First-principles data

α-cristobalite SiO2(101) slab terminated with F at an areal density of 4.9 nm⁻², etch step (*O)SiF3 + CF2(g) → SiF3-CF2-*O (CF2 inserting into the Si-O back bond; once the site has reacted with 2 HF), computational cell spanning 1.63 nm² in the surface plane
functional: rev-vdW-DF2//r2SCAN+rVV10
remark: r2SCAN+rVV10 missed its lab check on barriers
reaction barrier measured from the adsorbed initial state: 0.78 eV
ΔETS vs. isolated reactants: 0.33 eV
Ea,rev: 1.32 eV

AlCu3 (Pmmn), randomly placed Cu atoms on Al sites, 25% of Al sites, equivalent to 6.2 per 100 total lattice sites, no thermal vibrations, isotropic average
functional: PBEsol + Kubo-Greenwood
remark: not checked against measurements
ρ0: 7.3 micro-ohm cm
ρ_res/c (c = defect concentration): 1.2 μΩ cm per % of sites

free pair of neutral titanium and tin atoms, lowest state found, referenced to the free atoms
functional: scalar-relativistic CCSD(T)
remark: not checked against measurements
interaction energy at a separation of 0.25 Å: 11233.7 eV
interaction energy at a separation of 0.3 Å: 7277.3 eV
interaction energy at a separation of 0.35 Å: 4903.3 eV
interaction energy at a separation of 0.4 Å: 3436.9 eV
interaction energy at a separation of 0.45 Å: 2490.2 eV
interaction energy at a separation of 0.5 Å: 1856.7 eV

elementary step AlH(CH2CHCH2)* → Al(CH2CHCH2)* + H* at the Al/Ni-terminated (110) surface of NiAl
functional: harmonic transition-state theory on RPBE//rev-vdW-DF2
lg(k_fwd/s⁻¹) at 200 °C: 12.5
lg(k_fwd/s⁻¹) at 300 °C: 12.7
lg(k_fwd/s⁻¹) at 400 °C: 12.7
log10 of the reverse rate constant in s⁻¹ at 300 °C, per site at unit coverages: 11.5

the aqueous cleavage of the Ge-Si bond of Ge(OSiH3)(SiH3)2-SiH3 (a cluster model of SiGe under its native oxide) by F⁻, 3 further explicit waters, etchant at 1 mol/L, associative path
functional: r2SCAN-D4/SMD//B3LYP-D4
remark: this method missed its lab check; no saddle was found, so a constrained structure stands in for it
activation free energy from the separated reactants to the first transition state (Ge–F bond formation) at 25 °C: 52.1 kJ/mol

clean amorphous InGaZnO4, surface In atom (bonded to 3 O, and to C of the adsorbate; 0.5 Å below the adsorbate-free surface's top heavy atom) beside reacted (3-dimethylaminopropyl)dimethylindium (split into C6H15InN (on O) and CH3 (on In)), 0.86 nm⁻² coverage
functional: HSE06 ΔSCF on r2SCAN+rVV10 geometries
remark: its lab check passed, but had no case like this; one small patch, and a learned potential made the glass; its calibration, in a metal, may not carry over; other products may be lower
BE(In 3d5/2) relative to E_vac of the surface prior to adsorption (single-line experimental calibration): 450.00 eV

an extra V atom in amorphous SiO2, mean over cells' lowest sites
functional: r²SCAN
remark: not checked against measurements; a learned potential made the glass
transition level ε(+2/+3) measured from the VBM: 0.01 eV
transition level ε(+1/+2) measured from the VBM: 3.12 eV
transition level ε(0/+1) measured from the VBM: 3.89 eV

substrate-free Hf0.5Zr0.5O2 film 6 cation layers thick, cut parallel to the (100) plane of the non-polar Pbcn crystal, Miller indices referred to a 4.9 × 5.7 × 5.2 Å cell, alternating Hf and Zr planes, 2 H2O adsorbed per 30 Å² cell on each surface
functional: r2SCAN on r2SCAN+rVV10 geometries
remark: not checked against measurements
total energy referenced to the bulk monoclinic (P21/c) crystal and isolated H2O molecules at T = 0 K: 86.4 meV per cation
parent bulk phase energy with the monoclinic (P21/c) bulk set to zero: 107.4 meV per cation